Calculated properties

When crystalline silicon (Fd-3m) with 9.2×10²⁰ cm⁻³ of tellurium impurities occupying 1.85% of the lattice sites (neutral dopants on a regular lattice, r2SCAN cell of the dopant-free crystal) is calculated with r²SCAN, the average linear lattice strain if the cell were allowed to relax is 0.304 % and the (Δa/a)/N_dopant is 3.31 Å³.

When an In atom (bonded to 5 O; 2.83 Å from the defect) at interstitial H (charge -1; as H on metal; nearest metals Ga at 1.5 Å, Ga at 2.7 Å, In at 2.8 Å, Ga at 3.0 Å and Ga at 3.0 Å) in amorphous In-Ga-Zn-O (In:Ga:Zn = 1:2:1) is calculated with r²SCAN (remark: such values missed their lab check, which had only other elements; a learned potential made the glass; usually not the lowest form at this charge; includes a lasting rearrangement of the glass), the ¹¹⁵In quadrupolar coupling constant C_Q is -234 MHz and the quadrupolar asymmetry is 0.36.

When a regular Si-Si bond with added F near the interface of SiO2 on Si(001) (0.2 Å from interface 2 on the amorphous SiO₂ side) is calculated with r²SCAN (remark: one site in one model; the passivant doesn't stay bonded at the defect; not checked against measurements), the defect passivation energy with chemical potentials set by F₂ molecules (Fermi energy at Si midgap, negative if exothermic) is -2.90 eV and the reaction energy ΔE of defect + HF → passivated defect + 1/2 H₂ (Fermi level at Si midgap, negative when exothermic) is -0.09 eV.

We ran GGA-PBEsol on rutile-type TiO₂ with 2 substitutional Al on the Ti sublattice and 1 vacancy on the O sublattice per 8-formula-unit cell (most energetically favorable configuration examined, (001) film with -2% biaxial misfit strain, symmetry Cm, ideal rutile parent-cell axes a ≤ b) (remark: not checked against measurements; undoped rutile TiO2 comes out much too soft; includes local shifts around the defects) and found that its average polar displacement of Ti along a is 0.035 Å, its average Ti polar off-centering along b is 0.035 Å, its average polar shift of Ti in the c direction is 0.048 Å and its P_ion (formal charges) is 12.3 μC/cm2.

When an O atom (bonded to 4 Zn; 2.96 Å from the defect) at interstitial H (charge -1; as H on metal; nearest metals Zn at 1.7 Å, Zn at 1.8 Å, Zn at 2.5 Å, Zn at 2.6 Å and Zn at 3.0 Å) in amorphous In-Zn oxide (In:Zn = 1:3) is calculated with r²SCAN (remark: such values missed their lab check; a learned potential made the glass; usually not the lowest form at this charge; includes a lasting rearrangement of the glass), the NQCC C_Q for ¹⁷O is -3.73 MHz and the quadrupolar asymmetry is 0.21.

When amorphous In-Si oxide (In:Si = 14:1) is calculated with r²SCAN (remark: a learned potential made the glass; not checked against measurements), the ⟨q_Bader⟩ of In is 1.94 e, the ⟨q_Bader⟩ of Si is 3.31 e and the ⟨q_Bader⟩ of O is -1.32 e.

We ran PBE0-D3(BJ) on gaseous SnMe2(NMe2)2 and found that its distance from the central Sn to the ligand C atom is 2.133 Å, its distance from the central Sn to the ligand N atom is 2.043 Å, its IAO net atomic charge on the central tin atom is 1.34 e and its atoms-in-molecules (AIM) charge of the central Sn atom is 1.88 e.

We ran LAK on r2SCAN geometries on an O atom (neighbours Zn at 1.88 Å (which has 4 O), Zn at 1.98 Å (3 O), Zn at 2.04 Å (4 O), In at 2.49 Å (6 O); 2.61 Å from the defect) at an O vacancy holding one H (charge +1; as H on metal; the missing O was bonded to 1 In and 3 Zn; nearest metals Zn at 1.8 Å, Zn at 2.0 Å, In at 2.2 Å, Zn at 2.6 Å and Ga at 3.3 Å) in InGaZnO₄ in the amorphous phase (remark: such values missed their lab check; a learned potential made the glass) and found that its NQCC C_Q for ¹⁷O is -1.62 MHz and its quadrupolar asymmetry is 0.39.

We ran HSE on nitrogen incorporated in place of oxygen in an amorphous Ga-Zn-O network (Ga-to-Zn ratio of 1 to 2) (where the host O had bonds of 1.89 Å to Ga and 1.96, 2.01 and 2.02 Å to Zn, Fermi level at the bottom of the conduction band, with respect to 1/2 N₂ and 1/2 O₂) (remark: a learned potential made the glass; not checked against measurements, and a related check on crystals missed; one site in one model) and found that its formation energy in charge state +1 is 5.48 eV and its formation energy in charge state -1 is 3.78 eV.

When a pair of neutral Nb and Re atoms in vacuum (energies in the center-of-mass system, classical scattering by the repulsive branch of the lowest state identified) is calculated with scalar-relativistic r2SCAN (remark: not checked against measurements), the elastic momentum-transfer cross section Q_m at 100 eV is 4.66 Å², the elastic momentum-transfer cross section Q_m at 300 eV is 3.20 Å², the elastic momentum-transfer cross section Q_m at 1000 eV is 1.91 Å² and the elastic momentum-transfer cross section Q_m at 3000 eV is 1.07 Å².

When the gas-phase dissociative ionization e⁻ + ZrF4(NMe3) → ZrF3(NMe3) + F⁺ + 2 e⁻ is calculated with r2SCAN-D4//ωB97X-D3(BJ) (remark: not checked against measurements), the thermochemical threshold E_th(0 K) is 24.27 eV.

When aluminum-doped o-HfO₂ (Pbcn), dopant content 18.8% of cation sites, compensating oxygen-vacancy content 4.69% of oxygen sites (cell and ions relaxed to zero stress, single Hf₂₆Al₆O₆₁ SQS cell) is calculated with GGA-PBEsol (remark: not checked against measurements), the min(a_pc, b_pc, c_pc) is 4.859 Å, the intermediate pseudocubic lattice constant is 5.125 Å and the length of the longest pseudocubic cell edge is 5.596 Å.

When an O atom (neighbours Ga at 1.82 Å (which has 4 O), Zn at 1.97 Å (4 O), In at 2.09 Å (5 O)) in amorphous In-Ga-Zn oxide (In:Ga:Zn = 1:3:2) (defect-free, quenched sample 2, 1 eV broadening, energy scale calibrated to ZnO's measured peak) is calculated with LAK with a full core hole on r2SCAN geometries (remark: such values missed their lab check; a learned potential made the glass), the O K-edge absorption onset at a cross section of 0.25 Mb is 531.94 eV, the E_centroid (O K-edge XAS, 528–548 eV) is 538.68 eV, the energy of the 1st of 3 peaks in the oxygen K-edge X-ray absorption spectrum is 536.0 eV, the O K-edge photoabsorption peak location (no. 2 of 3) is 538.2 eV and the O K-edge photoabsorption peak location (no. 3 of 3) is 545.8 eV.

When the aqueous equilibrium [TaO(OH)4(H2O)]⁻ + C6H6O2 ⇌ [TaO(C6H4O2)(OH)2(H2O)]⁻ + 2 H2O (ligand, in any protonation state: catecholate) is calculated with PBE0-D3(BJ)/SMD//B3LYP-D4 with 12 explicit outer waters (remark: not checked against measurements, and ωB97M-V/SMD's mean absolute error on binding constants is 1.8 log units), the base-10 logarithm of the equilibrium constant at 25 °C is 10.1.

When layered hexagonal AlN (layers constrained to be planar) doped with 12.5% Be on the cation sublattice and charge-compensated by 4.17% vacancies on the N sublattice (cell and ions relaxed to zero stress, single Al₄₂Be₆N₄₆ SQS cell) is calculated with r2SCAN+rVV10, the Al effective coordination number is 4.6, the average first-shell bond length of Al is 1.931 Å, the Be effective coordination number is 3.2, the average first-shell bond length of Be is 1.772 Å, the N effective coordination number is 4.5 and the average first-shell bond length of N is 1.913 Å.

We ran transition-state theory on optB88-vdW//r2SCAN+rVV10 on the reaction O-H* + ZnEt2 → O-ZnEt* + C2H6 (ZnEt2 = diethylzinc) at a full inhibitor layer of (dimethylamino)trimethylsilane (bound by SiMe3(NMe2) + H* → SiC3H9* + C2H7N; 2.8 per nm²), less one molecule per cell, on OH-terminated amorphous SiO₂ (4.1 OH nm⁻²) (in-plane cell area 1.45 nm², pressure of the gas 10 Pa) (remark: not checked against measurements; one patch of a glass that a learned potential made; the slab has a lower form; with estimated vibrations) and found that its activation energy for reaction out of the adsorbed state from the Arrhenius equation at 250 °C is 0.89 eV, its log10[k(250 °C)/s⁻¹] for the adsorbed precursor state reacting is 3.6, its log10 of the reverse rate constant in s⁻¹ at 250 °C is -4.7, its E_a,des of the gaseous product at 250 °C (Arrhenius) is 0.38 eV, its lg(k_des/s⁻¹) for gaseous product desorption, T = 250 °C is 10.9 and its decadic logarithm of the reaction probability per incident molecule at 250 °C is -5.8.